Computed values

* CeRhAl4Si2 (P4/mmm, tetragonal), (101)-oriented surface: DFT-r2SCAN work function Φ 3.61 eV
* HfTaC (Pnma, orthorhombic), (201)-oriented surface: DFT-r2SCAN work function Φ 4.03 eV